As segregated to the coincidence interface between Mo(001) and TiN(001) (0.79 nm² of interface per solute atom, surface cell ratio 8:9, relative rotation 45°, residual TiN strain -0.7% / -0.7%) was studied in PBEsol (remark: not checked against measurements; an idealized interface, with no sites tried inside the TiN), where its segregation energy at the most stable site, relative to a substitutional site in bulk Mo (negative = favorable segregation) equals -2.05 eV.